Computed values

low quartz (SiO2), Ga_Si, spin magnetic moments of 1 and 0 μB in charge states 0 and -1, respectively
functional: r2SCAN
remark: this method missed its lab check
E(0/−) - E_VBM: 0.81 eV
E_CBM - E(0/−): 5.80 eV

antipolar Pbca phase of Hf0.5Zr0.5O2 with Sb substituted on 18.8% of the cation sites and 4.69% of the O sites vacant for charge compensation, zero stress, one Hf13Zr13Sb6O61 special quasirandom structure (SQS)
functional: r2SCAN+rVV10
remark: the antipolar phase is strongly distorted
cell volume per cation: 34.31 Å³

unsupported (100) nanosheet comprising 6 cationic layers of orthorhombic Pca21-Hf0.5Zr0.5O2, clean slab, biaxial strain of -1.5%, polar axis along c, alternating Hf/Zr layers
functional: r2SCAN+rVV10
remark: not checked against measurements; the k-mesh can miss a band edge
χ (bulk CBM, P⁺ surface): 3.28 eV
bulk-referenced electron affinity (negative polarization face): 3.47 eV

unmodified cobalt (0001), ordered monolayer of the phosphonic acid C4H11O3P (R-PO(OH)2 → RPO3H* + ½ H2, R = butyl), molecular coverage 3.17 nm⁻², 1 per periodic cell
functional: optB88-vdW on rev-vdW-DF2 geometries
remark: not checked against measurements; uncertain by about 0.2 μB
adsorption-induced change in the spin magnetic moment of the ferromagnetic slab: 0.0 μB per molecule

low-density amorphous InGaZnO4 (4.75 g/cm³), Zn atom (bonded to 4 O; 3.25 Å from the defect) at an O vacancy (charge 0; the missing O was bonded to 2 In and 1 Ga; nearest metals Ga at 1.9 Å, In at 1.9 Å, In at 2.4 Å, Zn at 3.3 Å and Zn at 3.4 Å)
functional: r2SCAN
remark: such values missed their lab check; a learned potential made the glass; the structure isn't a minimum in HSE06
QCC C_Q for Zn-67: 38.6 MHz
asymmetry η_Q of the quadrupole coupling tensor: 0.74

thermal ALD of CoAl on Al/Co-terminated CoAl(110) using Co(CH2CHCH2)(CO)3, Al(CH3)3 and H2 in sequence, doses: 10 Pa for 2 s then 100 Pa for 10 s then 100 Pa for 10 s, with 5 s purges
functional: a mean-field microkinetic model on RPBE//rev-vdW-DF2 (worse than guessing on published processes)
remark: this model missed its lab check; growth from the precursor alone may be false; the model has no sink for the precursor's carbon, so any that stays limits growth; no growth of CoAl, with solid C favoured; that may be false, as this functional puts deposition too far uphill; the co-reactant alone keeps depositing its own metal; not yet steady
net Al GPC at 300 °C: 0.91 atoms/nm²
net Co GPC at 300 °C: 0.00 atoms/nm²

alpha-Al2O3 [R-3c], C on O's site next to a vacancy of O, charge -1, spin 1/2, about C1 symmetry, nucleus: O with 4 Al at 1.86 to 1.97 Å, 1.86 Å from the atom with the most spin
functional: r2SCAN on HSE06 geometries
¹⁷O nuclear quadrupole coupling e²Qq/h: 2.19 MHz
integrated spin magnetization in the atom's Voronoi volume: 0.027 electrons

Ti + Zn system (two neutral atoms in free space), lowest-energy electronic solution found, head-on encounter, energy as E_CM
functional: scalar-relativistic PBE0
remark: not checked against measurements
distance of closest approach at 1000 eV: 0.521 angstrom
distance of closest approach at 3000 eV: 0.3591 angstrom

La2Rh2In [#127], crystal structure from r2SCAN
functional: HSE06 + Boltzmann transport with a constant relaxation time
remark: the same calculation in r2SCAN missed its lab check on Hall coefficients for a constant mean free path
weak-field ordinary Hall coefficient at 295 K with the magnetic field along the a axis: -3.14 ×10⁻¹⁰ m³/C
ordinary Hall resistivity per unit field ρ_H/B at 295 K for weak B along c (negative for electron-like conduction): -10.5 ×10⁻¹⁰ m³/C
low-field ordinary Hall constant at 295 K, averaged over field directions (positive if hole-like): -5.58 ×10⁻¹⁰ m³/C

gas-phase dissociation LaCl3(OMe2) → LaCl3 + Me2O
functional: PBE0-D3(BJ)//ωB97X-D3(BJ)
remark: not checked against measurements
D_0: 1.16 eV

unsupported (001) nanosheet comprising 6 cationic layers of orthorhombic Pca21-HfO2, polar axis along c, 1×2 supercell (52 Å²) with 2 OH⁻ adsorbed on the positive surface and 2 H⁺ on the negative, 1 Ce substituting for Hf in the negative surface's outermost cation layer
functional: PBEsol on r2SCAN+rVV10 geometries
remark: not checked against measurements; sensitive to the arrangement of H
change in E_vac(positive polar face) − E_vac(negative polar face) due to doping: -0.53 eV

bixbyite In2O3 [Ia-3], Ga migration by the interstitial mechanism, path: the lowest for long-range travel, charge +3
functional: HSE06
remark: a rival form or path lies close; not checked against measurements
migration volume (positive if pressure raises the barrier): -3.9 Å³
strain derivative of the migration barrier for biaxial strain in the (001) plane (tensile positive), minimum over orientations: -31 meV/%
strain derivative of the migration barrier for biaxial strain in the (001) plane (tensile positive), maximum over orientations: 94 meV/%
lower limit over orientations of the slope of hopping barrier versus tensile strain, uniaxial loading along [110]: -57 meV/%
max. dE_m/dε over orientations (uniaxial stress ∥ [110], tensile ε > 0): 111 meV/%

W2C [#162], Cu_C, lowest-energy inequivalent site
functional: r2SCAN
QTAIM atomic charge q(Cu): -0.49 e
μ(Cu): 0.0 Bohr magnetons
defect relaxation volume: 5.9 Å³
d_min(Cu-C): 2.10 angstrom
d_min(Cu-W): 2.39 angstrom

gas-phase dissociative ionization e⁻ + GeMe2(OMe)2 → GeMe(OMe)2⁺ + CH3 + 2 e⁻
functional: ωB97M-V//ωB97X-D3(BJ)
remark: not checked against measurements
E_th (thermochemical, 0 K): 10.03 eV

initially bare CoSi2(111), ending in a Si-Co-Si trilayer, after adsorbing 8.2 F per nm², surface area of 1.10 nm² per cell
functional: r2SCAN+rVV10
remark: from a provisional projection
ICOHP_avg,before of retained Si–Co back bonds for surface Si that ends up bonded to 1 added F: -2.43 eV
mean ICOHP per intact Si–Co back bond in the modified surface, surface Si carrying 1 added F: -1.85 eV

initially bare Si(100), with buckled dimers (p(2×2)), after adsorbing 1.7 HBr per nm², 1.18 nm² cell
functional: r2SCAN+rVV10
remark: from a provisional projection
baseline mean ICOHP per surviving Si–Si back bond, prior to modification, surface Si that goes on to bond 1 added Br: -5.42 eV
ICOHP_avg,after of retained Si–Si back bonds for surface Si coordinated by 1 added Br: -5.30 eV

amorphous In-Ga-Zn oxide (In:Ga:Zn = 2:1:1), O atom (bonded to 2 In and 2 Ga; 2.95 Å from the defect) at an O vacancy (charge 0; the missing O was bonded to 2 Ga and 1 Zn; nearest metals Ga at 1.4 Å, Ga at 1.5 Å, Zn at 2.1 Å, Ga at 2.8 Å and Ga at 3.7 Å)
functional: HSE06 on r2SCAN geometries
remark: such values missed their lab check; a learned potential made the glass
C_Q (e²qQ/h) of ¹⁷O: 1.41 MHz

He + In system (two neutral atoms in free space), lowest electronic state found, positive when In carries the partial positive charge
functional: scalar-relativistic r2SCAN
dipole moment with the atoms 0.3 Å apart: 0.27 D
dipole moment with the atoms 0.35 Å apart: 0.28 D
dipole moment with the atoms 0.4 Å apart: 0.25 D
dipole moment with the atoms 0.45 Å apart: 0.19 D
dipole moment with the atoms 0.5 Å apart: 0.10 D
dipole moment with the atoms 0.6 Å apart: -0.22 D

the gas-phase dissociative ionization e⁻ + Pt(CO)2(NCMe) → Pt(CO)(NCMe)⁺ + CO + 2 e⁻, NCMe: acetonitrile
functional: B2GP-PLYP-D3(BJ)//ωB97X-D3(BJ)
remark: not checked against measurements
E_th (thermochemical, 0 K): 8.70 eV

4H-SiC [P63mc], Mg on Si's site, in its lowest form at each charge
functional: HSE06
remark: not checked against measurements
thermodynamic transition level ε(-1/-2) relative to the valence band maximum at a hydrostatic volumetric strain of -1.5%: 1.216 eV
thermodynamic transition level ε(-1/-2) relative to the valence band maximum at a hydrostatic volumetric strain of +1.5%: 1.203 eV
(-1/-2) charge transition level above the VBM at -2% biaxial strain in the (001) plane: 1.213 eV
(-1/-2) charge transition level above the VBM at +2% biaxial strain in the (001) plane: 1.061 eV
Fermi level above E_V at which the stable charge state changes between -1 and -2, for the lowest-energy defect orientation at -1% strain under uniaxial stress along [100]: 1.180 eV
Fermi level above E_V at which the stable charge state changes between -1 and -2, for the lowest-energy defect orientation at +1% strain under uniaxial stress along [100]: 1.193 eV

the reaction MoCp2* → Mo(Cp)* + (Cp)* on Si-terminated Mo3Si(110)
functional: RPBE//rev-vdW-DF2
remark: this method puts whole depositions too far uphill
reaction energy with each species adsorbed separately: -1.45 eV

gas-phase electron-impact dissociative ionization e + SiH2(NiPr2) → SiH2⁺ + NiPr2 + 2e
functional: CCSD(T)//ωB97X-D3(BJ)
remark: not checked against measurements
E_th (thermochemical, 0 K): 12.01 eV

ZnO [#186], I_2 stacking fault on (0001), electron concentration 10×10²⁰ cm⁻³
functional: HSE06 on r2SCAN geometries
remark: not checked against measurements; the cell has little or no gap
fault energy per unit area: 71.0 mJ/m²

B20 CoSi(001) / about 10 Å of melt-quenched TiN / B20 CoSi(001) junction, lowest-E of 3 small models, layers in order from the bottom up, parallel close-packed rows
functional: RPBE
remark: the same calculation in r2SCAN missed its lab check; a learned potential made the glass; the film is partly ordered
W_sep (rigid) at the weakest rigid cut: 2.87 J m-2
W_sep (relaxed) at the weakest rigid cut: 1.79 J m-2
rigid work of separation (between the lower CoSi and the TiN): 2.92 J/m²
rigid work of separation (between the TiN and the upper CoSi): 2.87 J/m²

Ca + Ge system (two neutral atoms in free space), lowest-energy electronic solution found, vs. two non-interacting atoms
functional: scalar-relativistic Hartree-Fock
remark: not checked against measurements
two-body interaction energy at 1.8 Å separation: 6.948 eV
two-body interaction energy at 2 Å separation: 3.528 eV
two-body interaction energy at 2.2 Å separation: 1.049 eV
two-body interaction energy at 2.4 Å separation: -0.298 eV

amorphous mixed oxide of indium, gallium and zinc in the atomic proportions 1:3:2, O atom (bonded to 1 In, 1 Ga and 2 Zn; 2.63 Å from the defect) at interstitial H (charge -1; as H on metal; nearest metals Zn at 1.7 Å, Zn at 1.7 Å, Zn at 2.4 Å, Zn at 3.1 Å and In at 3.1 Å)
functional: r2SCAN
remark: not checked against measurements; a learned potential made the glass; usually not the lowest form at this charge; without the cell's charged background, about 0.2 eV higher per unit of positive charge; with the core hole its sign may differ
O 1s XPS binding energy shift (initial-state approximation) referenced to the mean of all O sites in the defect-free film: 0.08 eV
initial-state ΔBE(O 1s) vs. the same atom without the defect: -0.07 eV

polar orthorhombic (Pca21) HfO2 with B on 12.5% of the cation sites and compensating vacancies on 3.12% of the O sites, stress-free, one quasi-random Hf28B4O62 cell, single domain, axis 1 the long one and 3 along the polarization as counted from fluorite
functional: r2SCAN+rVV10
remark: not checked against measurements
piezoelectric tensor component d33: -1.3 pm/V
piezoelectric tensor component d31: -3.0 pm/V
piezoelectric tensor component d32: -1.0 pm/V
piezoelectric tensor component d15: -3.5 pm/V
piezoelectric tensor component d24: 4.0 pm/V
effective piezoelectric coefficient d33,f of a clamped film along c: -2.49 pm/V

reaction Hhfac* → hfac* + H* on Rh(211), Hhfac: hexafluoroacetylacetone (enol), hfac: hexafluoroacetylacetonate
functional: r2SCAN+rVV10//rev-vdW-DF2
remark: not checked against measurements; the slab's lower magnetic state isn't used
reaction energy with each species adsorbed separately: -0.26 eV

Ru(0001) whose terrace holds 4.0 Cl atoms per nm², etch step *RuO + *Cl → RuOCl(g) (the Ru is an adatom, and takes Cl from the terrace), surface area of 1.01 nm² per cell
functional: RPBE//r2SCAN+rVV10
remark: not checked against measurements; a higher saddle may lie on the way; the product is barely a minimum
reverse reaction barrier with the products still adsorbed: 0.02 eV

beta-Si3N4, Al_Si–C_N center, charge +1, spin 1/2, on the N site with 3 Si at a mean 1.73 Å, about C1 symmetry, nucleus: N with 2 Si at 1.71 Å and 1 Al at 1.79 Å, 3.07 Å from the atom with the most spin
functional: r2SCAN on HSE06 geometries
¹⁴N nuclear quadrupole coupling constant: -1.53 MHz
integrated spin magnetization in the atom's Voronoi volume: 0.059 electrons

polar orthorhombic (Pca21) HfO2 with Gd on 6.25% of the cation sites and compensating vacancies on 1.56% of the O sites, (001) film at +2% biaxial strain, one quasi-random Hf30Gd2O63 cell, single domain, axis 1 the long one and 3 along the polarization as counted from fluorite
functional: PBEsol
remark: not checked against measurements
stiffness matrix element C44: 80 GPa
stiffness matrix element C55: 60 GPa
stiffness matrix element C66: 96 GPa

hydroxylated monoclinic HfO2(-111) slab carrying 2.3 bridging and 2.3 terminal OH groups per square nanometer, band of the Hf-O stretch of OH bonded to Hf (mixed with the motion of the slab's own bonds; one mode per cell) at the reacting site before the step O-H* + HfBr4 → O-HfBr3* + HBr, in-plane cell area of 1.3 nm²
functional: r2SCAN+rVV10
remark: less sure, as it couples to atoms that were held
relative contribution of the named vibration to the band: 41 %